Computed values

* an adlayer of NH on Ru(0001), 1.02 nm² cell: r2SCAN+rVV10//rev-vdW-DF2 (remark: a forced packing, past saturation) adlayer formation energy per adsorbate at 16.7/nm², with gaseous NH3 and H2 as reference states 0.60 eV